r2SCAN + Boltzmann transport with a constant mean free path gives HfTe3 (P21/m) (r2SCAN structure, axes b < a < c) (remark: this method missed its lab check; without dispersion, so weakly bound layers or chains may lie too far apart; so anisotropic that a polycrystal's value can lie far from the mean; numerically unsure, as it hardly conducts in one direction) an apparent carrier concentration from the magnitude of the mean Hall coefficient at 295 K of 0.401 ×10²² cm⁻³.